DFT results

compound & system & functional & ⟨d(P–Al)⟩ over 4 Al neighbors of the defect P [angstrom] \\
\hline
sapphire (Al$_{2}$O$_{3}$) & P dopant on an O site (PO), defect charge -1, C2 point symmetry & PBEsol at r2SCAN's lattice & 2.123 \\